{"formula": "RbSb2Se4 (001)", "sg": "#2", "case": "9.3 Å thick layer", "xc": "r²SCAN+D3(BJ)-ATM", "remark": "doubtful: it includes the strain energy of another functional's geometry", "specific surface energy [J/m2]": 0.3}
{"formula": "Ga3In2AsSb4 (010)", "sg": "#44", "case": "4.4 Å thick layer", "xc": "SevenNet-l3i5 (machine-learned potential)", "specific surface energy [J/m2]": 0.4}
{"formula": "NiCo5Rh2 (11-20)", "sg": "#160", "case": "5.1 Å thick layer", "xc": "PBEsol", "specific surface energy [J/m2]": 2.7}
{"formula": "Sc5Sb4S (110)", "sg": "#139", "case": "5.7 Å thick layer", "xc": "SOGGA", "remark": "doubtful: it includes the strain energy of another functional's geometry", "specific surface energy [J/m2]": 0.6}
{"formula": "NaLi2LaP2", "sg": "P-3m1", "case": "(11-20) surface, 10.7 Å film", "xc": "BLYP+D3", "remark": "doubtful: it includes the strain energy of another functional's geometry", "specific surface energy [J/m2]": 1.2}
{"formula": "CoZr2Ge (001)", "sg": "#11", "case": "13.7 Å thick layer", "xc": "PBEsol", "specific surface energy [J/m2]": 1.9}
{"formula": "CoW (10-10)", "sg": "#194", "case": "8.3 Å thick layer", "xc": "SevenNet-0 (machine-learned potential)", "specific surface energy [J/m2]": 3.2}
{"formula": "NiBa2P (11-20)", "sg": "#160", "case": "4.1 Å thick layer", "xc": "PET-OMat-S (machine-learned potential)", "specific surface energy [J/m2]": 0.4}
{"formula": "InBa (001)", "sg": "#63", "case": "11.0 Å thick layer", "xc": "r²SCAN", "specific surface energy [J/m2]": 0.5}
{"formula": "BiAu2Y2 (100)", "sg": "#127", "case": "3.9 Å thick layer", "xc": "HSE06", "remark": "doubtful: it includes the strain energy of another functional's geometry", "specific surface energy [J/m2]": 0.9}
{"formula": "ordered Ga0.2Al0.8As (100)", "sg": "#119", "case": "4.0 Å thick layer", "xc": "r²SCAN+D4", "specific surface energy [J/m2]": 0.8}
{"formula": "Pb3ZnCa5 (11-20)", "sg": "#193", "case": "9.4 Å thick layer", "xc": "r²SCAN", "specific surface energy [J/m2]": 0.8}
{"formula": "ZnCuBa2 (10-10)", "sg": "#194", "case": "11.5 Å thick layer", "xc": "HSE06", "remark": "doubtful: it includes the strain energy of another functional's geometry", "specific surface energy [J/m2]": 0.5}
{"formula": "SnAu (100)", "sg": "#62", "case": "8.7 Å thick layer", "xc": "HISS", "remark": "doubtful: it includes the strain energy of another functional's geometry", "specific surface energy [J/m2]": 0.6}
{"formula": "Al6Sc2Y (10-10)", "sg": "#191", "case": "20.1 Å thick layer", "xc": "PBEsol", "specific surface energy [J/m2]": 1.4}
{"formula": "Al2ScSi2 (10-11)", "sg": "#164", "case": "9.3 Å thick layer", "xc": "r²SCAN+rVV10", "remark": "doubtful: it includes the strain energy of another functional's geometry", "specific surface energy [J/m2]": 1.0}
{"formula": "PtGeTe (010)", "sg": "#29", "case": "12.6 Å thick layer", "xc": "LDA", "remark": "doubtful: it includes the strain energy of another functional's geometry", "specific surface energy [J/m2]": 0.8}
{"formula": "Cu3Ag7 (110)", "sg": "#99", "case": "6.0 Å thick layer", "xc": "HSE06", "remark": "doubtful: it includes the strain energy of another functional's geometry", "specific surface energy [J/m2]": 0.9}
{"formula": "CoNa3O2 (100)", "sg": "#136", "case": "13.9 Å thick layer", "xc": "PBEsol", "specific surface energy [J/m2]": 0.5}
{"formula": "Pt2IrLa3 (100)", "sg": "#12", "case": "20.6 Å thick layer", "xc": "HSE06", "remark": "doubtful: it includes the strain energy of another functional's geometry", "specific surface energy [J/m2]": 1.0}
{"formula": "Au2Nb (11-20)", "sg": "#191", "case": "11.6 Å thick layer", "xc": "rev-vdW-DF2", "remark": "doubtful: it includes the strain energy of another functional's geometry", "specific surface energy [J/m2]": 2.1}
{"formula": "NiZr2S4 (010)", "sg": "#8", "case": "5.5 Å thick layer", "xc": "SG4", "remark": "doubtful: it includes the strain energy of another functional's geometry", "specific surface energy [J/m2]": 1.1}
{"formula": "Ni4LaGe2 (101)", "sg": "#140", "case": "13.1 Å thick layer", "xc": "r²SCAN", "specific surface energy [J/m2]": 1.5}
{"formula": "Pt3Mo (100)", "sg": "#139", "case": "7.7 Å thick layer", "xc": "EAM (force field)", "specific surface energy [J/m2]": 2.2}